Calculated properties

NbCu in P63/mmc was studied in DFT-PBEsol, where its lowest zone-center optical phonon frequency (negative if imaginary) equals 139.1 cm^-1. Within DFT-PBEsol, mercuric fluoride in Fm-3m (remark: without LO-TO splitting) is found to have a highest optical phonon frequency at Γ of 239 cm^-1.